Calculated properties

Compound	Symmetry	System	Method	Result
orthorhombic ordered Sr<sub>0.5</sub>Ca<sub>0.5</sub>Ga<sub>2</sub>O<sub>4</sub>	#44	-	r2SCAN	bulk modulus B<sub>0</sub> 92 GPa
tetragonal ordered Mg<sub>0.25</sub>Hg<sub>0.25</sub>Zn<sub>0.5</sub>S	#82	-	HSE06	calculated VBM–CBM gap 2.6 eV
cubic Ba<sub>6</sub>HfO<sub>8</sub>	#225	-	PBE0	calculated VBM–CBM gap 4.6 eV
tetragonal LaCu<sub>2</sub>Sb<sub>2</sub> (110)	#129	-	r2SCAN+rVV10	surface energy σ 0.8 J/m²
monoclinic Mg<sub>2</sub>CdSe<sub>3</sub>	#9	temperature: 300, mass of: Cd, mass: 65.4	Boltzmann equation in r2SCAN, with Cd's mass set to 65.4	r2SCAN Boltzmann-transport lattice thermal conductivity κ<sub>lat</sub> at 300 K, averaged over x, y and z, with the mass of one element artificially changed 8.34 W m-1 K-1; lattice thermal conductivity along the most conductive direction at 300 K (BTE, r2SCAN, atomic mass of one element changed) 8.99 W m-1 K-1; lowest directional κ<sub>L</sub> at 300 K (r2SCAN, phonon BTE, mass of one element altered) 7.99 W m-1 K-1; lattice thermal conductivity anisotropy κ<sub>max</sub>/κ<sub>min</sub> at 300 K with one element's mass changed (BTE, r2SCAN) 1.12; r2SCAN BTE isotope-pure κ<sub>ph</sub> at T = 300 K, averaged over directions, with one element assigned a different mass 8.59 W m-1 K-1; mean relative phonon linewidth at 300 K (BTE, r2SCAN, one element's mass changed) 0.90 %
Au3In	Pmmn	-	r2SCAN	net magnetization 0.0 Bohr magnetons per atom
tetragonal ZnGa<sub>2</sub>SiAs<sub>4</sub>	#82	-	at 0 K, r2SCAN	maximum clamped Pockels coefficient r^S 2.41 pm/V; largest clamped electro-optic figure of merit n³r/ε with ε along the field 7.01 pm/V; maximum clamped electro-optic figure of merit n³r 93.0 pm/V
orthorhombic Sr<sub>3</sub>MgGeN<sub>4</sub>	#52	-	HSE06	calculated VBM–CBM gap 2.6 eV
orthorhombic Pd<sub>2</sub>Sb	#36	-	r2SCAN	heat of formation -0.4 eV/atom
orthorhombic SrAg<sub>4</sub>Si<sub>2</sub>	#65	-	phonons alone in r2SCAN, at 300 K	electronic mean free path ℓ at T = 300 K from r²SCAN, with any spin–orbit coupling correction included 9.6 nm; ρ<sub>ph</sub>(300 K) 14.47 uOhm cm
orthorhombic IrGa<sub>2</sub>	#63	-	r2SCAN+rVV10	shear modulus G 87 GPa; Young's modulus 226 GPa
MnP-type tungsten phosphide (011)	#62	-	PBEsol	surface energy σ 1.9 J/m²